{"compound": "zinc-blende Ge0.5Si0.5", "system": "C_Ge, ordered approximant, zero net defect charge", "method": "HSE06", "C–Si interatomic distance (4 closest Si neighbours) [Å]": 2.03, "stretching force constant between carbon and each of its 4 nearest silicon atoms [eV/Å²]": 5.0}
{"compound": "diamond cubic Si", "space_group": "Fd-3m", "system": "interstitial C, charge +1, 1 unpaired electron", "method": "r2SCAN", "dNN(C–Si) [Å]": 1.76, "bond-stretching force constant k between C and its nearest Si neighbor [eV/Å²]": 20.9, "d(C–Si) for the 2nd–3rd nearest Si atoms [Å]": 1.85, "bond-stretching force constant between carbon and each of its 2nd to 3rd closest silicon atoms [eV/Å²]": 12.9}
{"compound": "beta-Si3N4", "space_group": "#176", "system": "C_N, -1 charged defect at the 2c N site on the threefold rotation axis", "method": "r2SCAN", "C–Si interatomic distance (3 closest Si neighbours) [Å]": 1.73, "stretching force constant between carbon and each of its 3 nearest silicon atoms [eV/Å²]": 22.5}